- ZrTe5(021)/BAs(110) junction: r2SCAN+rVV10 (remark: this method failed a lab check: work of separation) work per unit area to separate the interface into two free surfaces 0.573 J m⁻²
- V2AlC(10-10)/MnO2(100) junction: r2SCAN+rVV10 (remark: this method failed a lab check: work of separation) work per unit area to separate the interface into two free surfaces 2.76 J m⁻²
- CrN(100)/CaZrO3(010) junction: r2SCAN+rVV10 work per unit area to separate the interface into two free surfaces 2.22 J m⁻², shortest interatomic distance across the interface 2.01 angstrom, interface dipole 0.436 eV
- Nb5Se4(100)/SiS2(100) junction: r2SCAN+rVV10 (remark: this method failed a lab check: work of separation) work per unit area to separate the interface into two free surfaces 0.338 J m⁻²